Simulation summary

Sc6Mg2NO (Fm-3m, cubic) / DFT-PBEsol / compression modulus: 93 GPa